First-principles data

Ni$_2$AuZn [P4/mmm, #123], at a pressure of 7.5 GPa | HSE06 hybrid DFT (remark: doubtful: the cell isn't fully relaxed) | mean density of states in a window of roughly ±0.2 eV centred on E$_F$: 0.265 states/eV per atom | spin polarization ratio near the Fermi energy: -39.83 % | largest atomic spin magnetic moment: 0.492 Bohr magnetons
K$_2$Sb$_2$SSe$_3$ [P1, #1], at a pressure of 4 GPa | DFT (PBEsol) | volume per atom: 25.3 Å3/atom
C10H14O4Pt [P-1] | rVV10 | lowest zone-center optical phonon frequency (negative if imaginary): 60.62 cm^-1
Sr$_2$ZnF$_6$ [I4/mmm, #139] | HSE06+BSE | E$_B$ of the lowest-lying direct exciton: 1.784 eV | first bright exciton energy E$_X$: 6.893 eV | strong optical absorption onset E$_{onset}$ at 10 μm⁻¹: 6.696 eV | R(589 nm): 4.872 % | n(589 nm): 1.567
Sn4B2TeSe [P-6m2] | DFT (PBEsol) | formation enthalpy: 0.27 eV/atom
TaWIr$_3$Co$_3$ [Amm2, #38] | r2SCAN meta-GGA | formation enthalpy: -0.29 eV/atom
ordered Mo$_{0.75}$W$_{0.25}$S$_2$ [Imm2, #44] | r²SCAN-L | calculated E$_g$ (direct): 1.546 eV
ordered GaP$_{0.75}$Sb$_{0.25}$ [I$\bar{4}$2m, #121] | r2SCAN meta-GGA | strong optical absorption onset E$_{onset}$ at 10 μm⁻¹: 2.371 eV | R(589 nm): 35.44 % | n(589 nm): 3.935 | imaginary part of the refractive index at 589 nm: 0.157 | n(193 nm): 1.395 | imaginary part of the refractive index at 193 nm: 2.749
NaNCO [Cmcm, #63], at a pressure of 8 GPa | HSE06+D3 | length of lattice vector a: 3.133 Å | cell parameter along the b axis: 10.58 Å | lattice parameter c: 5.666 Å | crystal density: 2.299 g/cm^3 | mean distance to the closest neighbouring atom: 1.471 Å | mean distance d$_{avg}$ of the 2 nearest atoms from the Na site: 2.300 Å
Al$_2$NAs [Pmma, #51], keeping the Al$_2$NP lattice | HSE06+D3 | calculated E$_g$ (direct): 0.762 eV
BaVNiAs$_2$ [I$\bar{4}$m2, #119], ↑↑ spin arrangement | r2SCAN meta-GGA | magnetization M: 0.24 μ_B/atom
Mo$_2$V$_2$C$_3$ [R3m, #160], at a pressure of 16 GPa | MS-PBEl | mean density of states in a window of roughly ±0.2 eV centred on E$_F$: 0.541 states/eV per atom
CaPt$_2$AlSi [P4/nmm, #129] | HSE06 hybrid DFT | mean density of states in a window of roughly ±0.2 eV centred on E$_F$: 0.420 states/eV per atom
K2BaMnV2O8 [P-3m1], +1% biaxial strain in the (11-20) plane | EV93 (remark: doubtful) | m$_h$* (harmonic average over directions): 8.584 m0
Ba$_2$VO$_3$H [Immm, #71] | HSE06 hybrid DFT | calculated band gap: 2.97 eV
WTa$_5$Al$_2$ [P$\bar{4}$m2, #115] | MACE-MPA-0 (machine-learned potential) | formation enthalpy: -0.19 eV/atom
strontium indium oxide [I4/mmm, #139] | DFT-LDA | average electron effective mass: 0.22 m0
PoAsBr [P3m1] | vdW-DF-cx | volume per atom: 28.8 Å3/atom
Sc$_3$Y$_2$Ga$_2$N$_7$ [R3m, #160], under biaxial strain of -1.2% in the (0001) plane | r2SCAN meta-GGA | length of lattice vector a: 3.198 Å | lattice parameter c: 54.74 Å | crystal density: 5.652 g/cm^3 | mean distance to the closest neighbouring atom: 2.237 Å | shortest Y–neighbor distance in the first coordination shell: 2.339 Å | longest center-to-vertex distance in the Y coordination polyhedron: 2.363 Å
ordered Ta$_{0.5}$Nb$_{0.5}$W [Fm$\bar{3}$m, #225] | DFT (PBEsol) | volume per atom: 16.5 Å3/atom
K2MgGeS4 [I-42m] | DFT (PBEsol) | static relative permittivity: 8.0
PtFe$_{15}$ [Pm$\bar{3}$m, #221], -1% uniaxial deformation along [001] | DFT (PBEsol) | magnetization M: 2.21 μ_B/atom
CsRbSrH$_4$ [Cmcm, #63] | r2SCAN meta-GGA | isotropic aggregate V$_S$: 1.884 km s⁻¹ | elastic Debye temperature θ$_D$: 212.0 K
Na$_2$CdSTe [P3m1, #156] | BEEF-vdW | formation enthalpy: -0.88 eV/atom